Within RPBE, Ag diffusion in bulk Ru (remark: the same calculation in r2SCAN missed its lab check) is found to have a migration energy of the substitutional silver–ruthenium vacancy complex of 2.17 eV.